First-principles data

With r2SCAN, we obtain for Al in place of Hf in the a-HfO2 stack between TiN(001) electrodes (3.2 Å from the electrode's outer plane at interface 1, in the amorphous HfO2, at a site bonded to 1 N + 5 O, 8.6×10¹³ per cm²) (remark: one site in one model; the defect moves or rebonds away from this site; includes a wider rearrangement of the stack; only its sign was checked against measurements) a ΔΦB,n (> 0 when the effective work function increases) of 0.22 eV.

Calculations on Nb on Al's site in a stack of amorphous Al2O3 between Ru(0001) electrodes (2.1 Å from the electrode's outer plane at interface 1, at a site bonded to 3 O + 2 Ru, 10.5×10¹³ per cm²) with PBEsol (remark: one site in one model; only its sign was checked against measurements) yield a ΔΦB,n (> 0 when the effective work function increases) of -0.01 eV.